Computed values

DFT (PBEsol) gives Hf₂Ti₃Mn (R3̄m) a computed band gap of 0.00 eV. r2SCAN meta-GGA predicts that Ca₄PdPtAu₂P₄ (Imm2) has a highest zone-centre vibration of the computed cell of 360.3 cm⁻¹ and an energy of mixing from Ca2PdAuP2 and Ca2PtAuP2 in the P-6m2 structure of -1.652 meV/atom. DFT (PBEsol) gives La₂Al₂O₂Se₃S (Pmc2₁) a bulk modulus of 81 GPa. DFT (PBEsol) predicts that Pd₈Te (I4/mmm) (+2% axial strain in the [001] direction) has a lowest optical phonon at the zone centre (negative if imaginary) of 72.48 cm⁻¹.